Calculated properties

At the PBE0-D3(BJ)//ωB97X-D3(BJ) level, the reaction CH2ClI(g) + e⁻ → CH2I⁺(g) + Cl(g) + 2e⁻ shows an E_th (thermochemical, 0 K) of 11.79 eV. At the PBE0-D3(BJ)//ωB97X-D3(BJ) level, the gas-phase ion-pair formation e⁻ + RuCl(CO)3 → Ru(CO)3⁺ + Cl⁻ + e⁻ (remark: not checked against measurements) shows an E_th (thermochemical, 0 K) of 7.46 eV. At the ωB97M-V//ωB97X-D3(BJ) level, the gas-phase dissociative electron attachment e⁻ + AcOEt → OAc + C2H5⁻ (parent molecule: ethyl acetate) (remark: not checked against measurements) shows an E_th (thermochemical, 0 K) of 4.07 eV. According to CCSD(T)//ωB97X-D3(BJ), dissociative electron ionisation of an isolated TaF3(NH2) molecule giving neutral TaF2(NH2), F⁺ and 2 outgoing electrons (remark: not checked against measurements) has an E_th (thermochemical, 0 K) of 23.00 eV.